Computed values

cubic AuSb (Fm-3m), neutral Sb-on-Au antisite defect (Sb_{Au}), 32-atom cell by AM05 (remark: doubtful) => density of states within about 0.4 eV of the Fermi level 0.507 states/eV per atom
L12 titanium trialuminide (Pm-3m), Ag substituting for Ti (Ag_{Ti}), 1 in 8 by BEEF-vdW => density of states within about 0.4 eV of the Fermi level 0.508 states/eV per atom
tetragonal Nb5BaO8 (P4/m), neutral vacant Nb site (Va_{Nb}) (4-fold site), 28-atom cell by hybrid DFT (HSE06) => density of states within about 0.4 eV of the Fermi level 0.148 states/eV per atom
Ta2IrGa3 (P63/mmc) by DFT (r2SCAN) => density of states within about 0.4 eV of the Fermi level 0.469 states/eV per atom
trigonal PtPdSb2 (P-3m1), Sn substituting for Sb (Sn_{Sb}), 1 in 18 by WC => density of states within about 0.4 eV of the Fermi level 0.510 states/eV per atom
A15 triniobium aluminide, Re substituting for Nb (Re_{Nb}), 1 in 24 by DFT (r2SCAN) => density of states within about 0.4 eV of the Fermi level 1.120 states/eV per atom
cubic AuSr6Ba2 (Fm-3m), neutral Ba self-interstitial (Ba_{i}), 36-atom cell by DFT-PBEsol => density of states within about 0.4 eV of the Fermi level 1.258 states/eV per atom
orthorhombic Co5Ge (Cmmm), neutral O at an interstitial site (O_{i}), 36-atom cell by SOGGA => density of states within about 0.4 eV of the Fermi level 1.189 states/eV per atom, spin polarisation near the Fermi level -52.70 %, net spin moment of the cell 39.85 μB, largest spin moment on one atom 1.658 μB
trigonal In2Zr8C3N3 (P-3m1), neutral Zr-on-In antisite defect (Zr_{In}), 48-atom cell by r2SCAN+D3(BJ) => density of states within about 0.4 eV of the Fermi level 0.331 states/eV per atom
hexagonal NbTiCN (P-6m2), P substituting for C (P_{C}) (next to 5 Nb), 8.33% P by r2SCAN+SOC => density of states within about 0.4 eV of the Fermi level 0.477 states/eV per atom
ZrPtPdIn (F-43m), neutral Pd vacancy, 32-atom cell by DFT-PBEsol => density of states within about 0.4 eV of the Fermi level 0.593 states/eV per atom
4H-CrBaO3 (P6_3/mmc), La substituting for Ba (La_{Ba}) (site 1 of 2), 1 in 8 by DFT (r2SCAN) (remark: not the ground state) => density of states within about 0.4 eV of the Fermi level 0.419 states/eV per atom, spin polarisation near the Fermi level 100 %, net spin moment of the cell 17 μB, largest spin moment on one atom 2.128 μB
BaSrZn2SiSn (P3m1), neutral Zn interstitial, 24-atom cell by DFT-PBEsol => density of states within about 0.4 eV of the Fermi level 0.364 states/eV per atom
tetragonal Al4Ag3MgSr2 (P-4m2) by DFT (r2SCAN) => density of states within about 0.4 eV of the Fermi level 0.494 states/eV per atom
Ta15Nb (Cmmm) by hybrid DFT (HSE06) => density of states within about 0.4 eV of the Fermi level 1.096 states/eV per atom
tetragonal Ga4YLa3 (P4/mmm), neutral vacant La site (Va_{La}) (14-fold site), 32-atom cell by DFT (r2SCAN) => density of states within about 0.4 eV of the Fermi level 0.664 states/eV per atom
trigonal Zr3S4Te2 (P3m1) by rev-vdW-DF2 => density of states within about 0.4 eV of the Fermi level 0.281 states/eV per atom
cubic InRh2Fe (Fm-3m), Cu substituting for Rh (Cu_{Rh}), 1 in 16 by r2SCAN+rVV10 => density of states within about 0.4 eV of the Fermi level 0.726 states/eV per atom, spin polarisation near the Fermi level -51.37 %, net spin moment of the cell 36.7 μB, largest spin moment on one atom 3.512 μB
majindeite (Mo3Mg2O8), vanadium substituting for Mo, 1 in 6 by DFT-PBEsol (remark: doubtful: the cells may differ in a second way, such as a distortion that only some of them made, so their differences needn't come from the stated change) => density of states within about 0.4 eV of the Fermi level 0.231 states/eV per atom
Sc3Si5 (P31m), Ga substituting for Si (6-fold site), 1 in 15 by r2SCAN+SOC => density of states within about 0.4 eV of the Fermi level 0.324 states/eV per atom
tetragonal ZnCa2NSb (P4/mmm) by hybrid DFT (HSE06) => density of states within about 0.4 eV of the Fermi level 0.070 states/eV per atom
trigonal AuPdV2S4 (P-3m1), Ta substituting for vanadium (Ta_{V}), 1 in 8 by hybrid DFT (HSE06) => density of states within about 0.4 eV of the Fermi level 0.238 states/eV per atom
ZrTi3Au4 (P4mm) by MVS => density of states within about 0.4 eV of the Fermi level 0.514 states/eV per atom
Pt5InBi (P4/mmm), Cd substituting for Bi, 1 in 4 by r2SCAN+SOC => density of states within about 0.4 eV of the Fermi level 0.471 states/eV per atom